Simulation summary

We ran r²SCAN + T-matrix and Boltzmann transport on sodium at the gallium position in hexagonal gallium nitride (direction-averaged, q = -2, n_def = 1e20 cm⁻³, carrier-phonon scattering not included) (remark: this method missed its lab check on dopants that give free carriers; the defect's scattering is probably a little low) and found that its relative lowering of the 300 K lattice thermal conductivity is 45 % and its 1/κ_defective − 1/κ_pristine at 300 K is 3.4 m K/kW.